{"formula": "USiSe", "sg": "I4/mmm, no. 139", "xc": "DFT-r2SCAN", "remark": "the magnetic order is undecided", "maximum on-site magnetic moment [μ_B]": 2.03, "spontaneous magnetization [T]": 0.39, "absolute spin polarisation at the Fermi level [%]": 67, "energy of the lowest non-ferromagnetic order relative to the ferromagnetic state [meV per magnetic atom]": 2}
{"formula": "MnCoMgGeO6", "sg": "R3, no. 146", "xc": "DFT-HSE06", "maximum on-site magnetic moment [μ_B]": 2.58, "spontaneous magnetization [T]": 0.00, "energy of the lowest non-ferromagnetic order relative to the ferromagnetic state [meV per magnetic atom]": -30}
{"formula": "Sr2NiSbO6", "sg": "I4/m", "xc": "DFT-r2SCAN", "maximum on-site magnetic moment [μ_B]": 0.93, "spontaneous magnetization [T]": 0.10, "energy of the lowest non-ferromagnetic order relative to the ferromagnetic state [meV per magnetic atom]": 2}
{"formula": "Re8Ca7O32", "sg": "P-4, no. 81", "xc": "DFT-r2SCAN", "maximum on-site magnetic moment [μ_B]": 0.33, "spontaneous magnetization [T]": 0.00, "energy of the lowest non-ferromagnetic order relative to the ferromagnetic state [meV per magnetic atom]": -2}